Computed values

clean W(110) surface, MoO2Br2 adsorbed on a full inhibitor layer of butanethiol (bound by BuSH → C4H9S* + ½ H2; 6.1 per nm²), supercell area of 1.48 nm²
functional: optB88-vdW//r2SCAN+rVV10
remark: not checked against measurements; the adsorbed precursor is ionized, so this holds only at about one per cell
molecular E_ads, negative for exothermic adsorption: -0.83 eV

clean Ru(0001) surface, reaction HfCl4 → HfCl4* (between the inhibitors) at a full inhibitor layer of butyltrihydroxysilane (bound by Si(nBu)(OH)3 → SiC4H11O3* + ½ H2; 5.1 per nm²), less one molecule per cell,, supercell area of 1.57 nm²
functional: optB88-vdW//r2SCAN+rVV10
remark: not checked against measurements; the reference layer relaxed to a lower form
ΔE_rxn (separated reactants → adsorbed products): -1.72 eV